Formula, Space group, Method, rms vibrational amplitude of lanthanum in the c direction at 298 K [Å], u_rms of La perpendicular to c at 298 K [Å], rms vibrational amplitude of scandium in the c direction at 298 K [Å], u_rms of Sc perpendicular to c at 298 K [Å], rms vibrational amplitude of germanium in the c direction at 298 K [Å], u_rms of Ge perpendicular to c at 298 K [Å]
GeLaSc, "I4/mmm, tetragonal", r²SCAN, 0.082, 0.087, 0.106, 0.094, 0.088, 0.087